Calculated properties

According to GW (G0W0 from r²SCAN), hollandite titanium(IV) oxide has a calculated energy band gap of 4.28 eV. When TiO2 (phase not stated) is measured, the band gap is 3.2 eV (pure).
At the DFT-PBEsol level, C₂Hf₃S₂Zr [P3m1] shows an E_form of -1.46 eV per atom.
According to RPA@r²SCAN, PSCl [P3m1] (remark: doubtful: it includes the strain energy of another functional's geometry) has an E_form of -0.15 eV per atom.
At the MACE-MPA-0 (machine-learned potential) level, LaMgZn2 [Amm2] (remark: doubtful: it relaxed to a cell whose proportions differ from the given one's by over 8%) shows a Hill-averaged shear modulus G_H of 17.53 GPa, an E_Hill of 46.01 GPa, a Poisson's ratio (Hill) of 0.312, a longitudinal sound velocity v_l (polycrystalline) of 3.497 km/s, a v_t (polycrystal) of 1.826 km/s and a Debye temperature (elastic) of 213.2 K.
At the DFT-PBEsol level, NbZr2TiN2 [Amm2] (on the lattice of HfZr2TiN2) shows an electronic density of states near the Fermi level (within about 0.2 eV) of 0.463 states/eV per atom, a ħω_p (directional average) of 3.593 eV and a mean ρ_0 × λ over crystal directions of 15.85 10⁻¹⁶ Ω m².
At the DFT-PBEsol level, Mo₂Ta [Cmcm] shows an E_form of -0.12 eV per atom.
According to DFT-PBEsol, CuO₄Sr₂Zn [P4/mmm] ((001) plane strained biaxially by -1%) has a lowest zone-center optical phonon frequency (negative if imaginary) of 66.80 1/cm.
According to hybrid DFT (HSE06), F₂Fe₂OPb₂S₂ [I4/mmm] (pressurized to 6 GPa) has a maximum local spin moment of 3.457 μ_B.